Calculated properties

| Formula | Space group | Case | Theory | Remark | Result |
|---|---|---|---|---|---|
| Hf3Ta2NbN6 | P3m1 | neutral Hf vacancy (site 2 of 3), 48-atom cell | r²SCAN | - | mean outward shift of the defect site's first shell of neighbours 0.057 Å; largest shift of a host atom 0.063 Å |
| YC | C2/m, no. 12 | neutral vacant yttrium site (Va_Y) (5-fold site), supercell size: 24 atoms | r²SCAN | - | mean outward shift of the defect site's first shell of neighbours 0.094 Å; largest shift of a host atom 0.146 Å |
| ZrTi3CrC5 | R3m, no. 160 | neutral vacant carbon site (Va_C) (site 1 of 5), supercell size: 40 atoms | r²SCAN | - | mean outward shift of the defect site's first shell of neighbours 0.083 Å |
| W3MoS5Te3 | P3m1, no. 156 | neutral vacant sulfur site (Va_S) (site 1 of 5), supercell size: 36 atoms | rVV10 | - | mean outward shift of the defect site's first shell of neighbours -0.065 Å; largest shift of a host atom 0.067 Å |
| Ga4As3Sb | Pmm2, no. 25 | neutral vacant gallium site (Va_Ga) (next to 4 As), supercell size: 32 atoms | r²SCAN | - | mean outward shift of the defect site's first shell of neighbours -0.102 Å; largest shift of a host atom 0.203 Å |
| PbFCl-type CaFCl | - | neutral vacant chlorine site (Va_Cl), supercell size: 48 atoms | HSE | - | mean outward shift of the defect site's first shell of neighbours -0.030 Å; largest shift of a host atom 0.067 Å |
| CoPdSi4 | R-3m, no. 166 | neutral vacant cobalt site (Va_Co), supercell size: 24 atoms | r²SCAN | - | mean outward shift of the defect site's first shell of neighbours -0.089 Å; largest shift of a host atom 0.559 Å |
| bixbyite La2O3 | - | neutral vacant lanthanum site (Va_La) (site 2 of 2), supercell size: 40 atoms | r²SCAN | - | mean outward shift of the defect site's first shell of neighbours 0.484 Å; largest shift of a host atom 0.501 Å |
| Pb4S3Se | P-1 | neutral Se-on-S antisite (site 2 of 4), 32-atom cell | r²SCAN | - | mean outward shift of the defect site's first shell of neighbours 0.055 Å; largest shift of a host atom 0.066 Å |
| Ni3AuIn2 | P-6m2, no. 187 | neutral vacant indium site (Va_In) (9-fold site), supercell size: 36 atoms | r²SCAN | - | mean outward shift of the defect site's first shell of neighbours -0.051 Å; largest shift of a host atom 0.120 Å |
| Fe2GaAl | Fm-3m | neutral Al-on-Ga antisite, 32-atom cell | GGA-PBEsol | - | mean outward shift of the defect site's first shell of neighbours 0.022 Å; largest shift of a host atom 0.040 Å |
| CsAuCdSe2 | C2/m, no. 12 | neutral vacant selenium site (Va_Se), supercell size: 30 atoms | r²SCAN | - | mean outward shift of the defect site's first shell of neighbours -0.334 Å; largest shift of a host atom 0.661 Å |
| CaMgGe | P4/nmm | neutral Mg vacancy, 48-atom cell | r²SCAN | - | mean outward shift of the defect site's first shell of neighbours -0.047 Å; largest shift of a host atom 0.153 Å |
| Pt3Sn4 | R-3m, no. 166 | neutral vacant tin site (Va_Sn) (6-fold site), supercell size: 28 atoms | r²SCAN | - | mean outward shift of the defect site's first shell of neighbours 0.092 Å; largest shift of a host atom 0.122 Å |
| Zn8S3Se5 | R3m | neutral S vacancy (site 1 of 3), 48-atom cell | HSE | - | mean outward shift of the defect site's first shell of neighbours -0.186 Å; largest shift of a host atom 0.618 Å |
| ScAgTe2 | R3m, no. 160 | neutral silver-on-tellurium antisite (Ag_Te) (4-fold site), supercell size: 28 atoms | r²SCAN | - | mean outward shift of the defect site's first shell of neighbours 0.050 Å; largest shift of a host atom 0.209 Å |
| YGa3 | Pm-3m | neutral Ga-on-Y antisite, 32-atom cell | r²SCAN | - | mean outward shift of the defect site's first shell of neighbours -0.092 Å; largest shift of a host atom 0.092 Å |
| InAl3N4 | Pm, no. 6 | neutral vacant nitrogen site (Va_N) (site 3 of 8), supercell size: 32 atoms | r²SCAN | doubtful: the result may have an error that comes from the set-up or the analysis | mean outward shift of the defect site's first shell of neighbours 0.095 Å |
| Rh3PtAl4 | P4/mmm | neutral Rh-on-Al antisite (next to 8 Rh), 32-atom cell | r²SCAN | - | mean outward shift of the defect site's first shell of neighbours 0.060 Å; largest shift of a host atom 0.082 Å |
| Sc4PtAu3 | Pmmm, no. 47 | neutral gold-on-scandium antisite (Au_Sc) (next to 6 Au, 2 Pt and 6 Sc), supercell size: 32 atoms | r²SCAN | - | mean outward shift of the defect site's first shell of neighbours 0.038 Å; largest shift of a host atom 0.511 Å |
| W3Rh5 | Amm2, no. 38 | neutral vacant rhodium site (Va_Rh) (site 2 of 3), supercell size: 32 atoms | r²SCAN | - | mean outward shift of the defect site's first shell of neighbours -0.035 Å; largest shift of a host atom 0.094 Å |
| InAl2NP2 | I-4m2 | neutral Al-on-P antisite, 30-atom cell | r²SCAN | - | mean outward shift of the defect site's first shell of neighbours 0.089 Å; largest shift of a host atom 0.305 Å |
| Ba4CaInAl5 | P-6m2, no. 187 | neutral vacant barium site (Va_Ba) (14-fold site), supercell size: 44 atoms | r²SCAN | - | mean outward shift of the defect site's first shell of neighbours -0.108 Å; largest shift of a host atom 0.520 Å |
| CuGaSnSe4 | I-4 | neutral Se vacancy, 35-atom cell | r²SCAN | - | mean outward shift of the defect site's first shell of neighbours -0.048 Å; largest shift of a host atom 0.582 Å |